{"formula": "Pb3Ge5", "sg": "P3m1", "xc": "r2SCAN", "formation energy [eV/atom]": 0.23}